formula	system	functional	remark	R(Si-C) in the transition-state geometry, new bond [Å]	R(H-C) in the transition-state geometry, new bond [Å]	transition-state interatomic distance of the Si–H bond broken in the reaction [Å]	lower-bound estimate of the transition structure's imaginary frequency [1/cm]
bilayer-stepped 4H-SiC(0001), otherwise H-saturated	reaction SiH4(g) → SiH3* + H* (dissociative adsorption) at two neighbouring atoms of a step's edge (bare C and bare C), 2.62 nm² cell	r2SCAN+rVV10	its electronic state is in doubt	4.29	1.57	1.63	904